DFT results

formula	symmetry	theory	surface energy γ [J/m²]
CuLi2S4Sb(101) slab	I-42m, tetragonal	r2SCAN	0.38